[HSE06 on r2SCAN geometries] amorphous InGaZnO4 generated with a cooling rate of 3 K/ps, O atom (bonded to 1 In and 3 Zn; 3.41 Å from the defect) at interstitial H (charge -1; as H on metal; nearest metals Zn at 1.6 Å, Zn at 1.7 Å, Ga at 2.7 Å, In at 2.9 Å and In at 3.3 Å) (remark: such values missed their lab check; a learned potential made the glass; usually not the lowest form at this charge): quadrupole coupling C_Q of ¹⁷O = -3.40 MHz